Simulation summary

monoclinic CuO in C2/c
functional: r2SCAN+rVV10
enthalpy of formation: -0.8 eV/atom
expt.: formation enthalpy = -157.3 kJ/mol (monoclinic)